DFT results

regular C-C bond with added H near the interface of SiO2 on the polar faces of 4H-SiC (model 4), 1.1 Å into the 4H-SiC from interface 1, the Si face, (0001), of 4H-SiC against SiO2 by TASK (remark: one site in one model; shallow levels aren't counted; the passivant doesn't stay bonded at the defect; the defect moves or rebonds away from this site) → q(EF = E_VBM), 4H-SiC 1 e, stable charge state for EF at the 4H-SiC conduction band minimum -1 e
monoclinic hafnia, carbon interstitial (Cᵢ), net spin 0 μB at charge 0 and 1 μB at charge -1, in a metastable form at charge -1 by DD-r2SCAN (remark: a lower electronic state was found; one charge is never the lowest (negative U); such values missed their lab check) → vertical electron photoionization energy of the defect in charge state -1 3.76 eV
bare ruthenium(0001), TiCl4 adsorbed on a full inhibitor layer of acetic acid (bound by AcOH → C2H3O2* + ½ H2; 7.6 per nm²), less one molecule per cell,, 1.57 nm² cell by rev-vdW-DF2//r2SCAN+rVV10 (remark: not checked against measurements) → molecular adsorption energy, E(surface + molecule) − E(surface) − E(molecule) -0.59 eV
single gas-phase pair of neutral He and Br atoms, lowest electronic state found, relative to the separate atoms by scalar-relativistic PBE0 (remark: not checked against measurements) → potential energy of interaction with the atoms 0.07 Å apart 8451.9 eV, potential energy of interaction with the atoms 0.1 Å apart 4951.9 eV, potential energy of interaction with the atoms 0.125 Å apart 3448.3 eV, potential energy of interaction with the atoms 0.15 Å apart 2504.9 eV, potential energy of interaction with the atoms 0.2 Å apart 1432.3 eV, potential energy of interaction with the atoms 0.25 Å apart 890.7 eV
a-Ga-Zn-O (cation ratio Ga:Zn = 1:1), Zn atom (neighbours O at 1.92, 1.98, 1.99 and 2.05 Å; H at 1.79 Å; nearest metal Ga at 2.96 Å; 1.79 Å from the defect) at interstitial H (charge 0; as H on metal; nearest metals Zn at 1.8 Å, Zn at 1.9 Å, Zn at 2.2 Å, Zn at 2.6 Å and Zn at 2.8 Å) by HSE06 on r2SCAN geometries (remark: a learned potential made the glass; the structure isn't a minimum in HSE06; this form is never the stable one in HSE06) → s-projected atomic spin population (PAW sphere) -0.009 electrons, p-electron spin moment of the atom within its PAW sphere 0.001 electrons, d contribution to the atomic spin moment inside the PAW sphere 0.072 electrons
bare Mo(110), reaction SiH2(NEt2)2 → SiH(NEt2)2* + H* (SiH2(NEt2)2 = bis(diethylamino)silane) at a full inhibitor layer of aniline (bound by aniline → C6H6N* + ½ H2; 2.6 per nm²), 1.54 nm² cell by optB88-vdW//r2SCAN+rVV10 (remark: not checked against measurements) → transition-state energy referenced to the reactants at infinite separation 0.88 eV, activation energy from the adsorbed state 1.80 eV
α-cristobalite SiO2(101) with 4.9 single silanols per nm², etch step (*CH2)(*O)2SiF + H2O(g) → (*O)2SiF(OH) + *CH3 (H2O breaking the Si-C back bond; CH2 in place of one of the site's O neighbours), 1.63 nm² cell by r2SCAN+rVV10 (remark: this method missed its lab check on barriers) → activation barrier relative to the adsorbed state 2.41 eV, energy of the TS referenced to the separated reactants 1.81 eV, reverse barrier 1.94 eV
hydroxylated (0001) surface of wurtzite ZnO with 5.6 bridging OH groups per nm², surface O atom (bonded to H and 2 Zn; accepting an H bond from O; 0.1 Å above the adsorbate-free surface's top heavy atom) beside reacted HF (split into F (on Zn) and H (on O)), coverage 0.92 per nm² by r2SCAN+rVV10 (remark: the slab has an unscreened polarization field; other products may be lower) → bond distance R(O–H) 0.96 Å, distance from O to its nearest bonded Zn neighbour 2.08 Å, largest bond length d(O–Zn) 2.10 Å, H···acceptor distance of the hydrogen bond accepted from O 1.73 Å
rock-salt TiN (Fm-3m), P on Ti's site by r2SCAN (remark: not checked against measurements) → relaxation volume -2.0 Å^3, rate of change of formation energy with (001) in-plane biaxial tensile strain 57 meV/%, ∂E_form/∂ε for [100] uniaxial loading with free lateral relaxation, tensile strain positive 23 meV/%
bare β-Si3N4(0001), reaction Hf(NEtMe)4 → Hf(NEtMe)3* + NEtMe* (dissociative adsorption), 1.50 nm² cell by HSE06-D3(BJ)//r2SCAN+rVV10 (remark: r2SCAN+rVV10 missed its lab check on barriers) → activation barrier relative to the adsorbed state 1.09 eV, apparent barrier referenced to separated reactants -5.43 eV
reaction CoCp2* → Co(cyclo[CCHCHCHCH])(Cp)* + H* on Co/Si-terminated CoSi(100) precovered with 20.5 Co per nm², 1.56 nm² cell by harmonic transition-state theory on optB88-vdW//rev-vdW-DF2 (remark: the same calculation in rev-vdW-DF2 missed its lab check on clean surfaces' barriers; may be too fast, as any rise to the separated fragments isn't counted) → log10 of the reactive sticking coefficient at 300 °C 0.0
β-gallium(III) oxide (No. 12), magnesium atom occupying a gallium lattice site (Mg_Ga), on the 4i site with 6 O neighbours at a mean 2.00 Å by r2SCAN with HSE06 band edges + a polaron self-interaction correction (remark: this method missed its lab check on levels) → ZPL (e⁻ capture at q = 0) 2.92 eV, lattice reorganization energy λ (e⁻ capture, initial q = 0) 1.08 eV, mean phonon energy Eph for capture of an electron by the 0 charge state 55 meV, lower limit of the Huang-Rhys parameter for electron capture at q = 0 19.7, classical barrier for nonradiative electron capture in the 0 charge state 0.78 eV, luminescence band width at 300 K for capture of an electron by the defect with charge 0 0.65 eV